Computed values

Compound & Symmetry & Case & Functional & Effective mass of electrons [m_e] \\
\hline
C28H30O2S2 & P-1 & under 2 GPa & HSE06+D3 & 1.51 \\